DFT results

crystal, system, method, max. bond angle Cl-Ge-N [deg]
gaseous GeCl4(NH3), name: amminetetrachlorogermanium, ωB97X-D3(BJ), 180
gaseous GeCl3(NCO)⁻, "doublet, anion of: trichloro(isocyanato)germane", ωB97X-D3(BJ), 100